Calculated properties

gaseous Fe(acac)2, acac: acetylacetonato | ωB97M(2)//PBE0-D3(BJ) | energy of the triplet relative to the quintet: 29.8 kJ/mol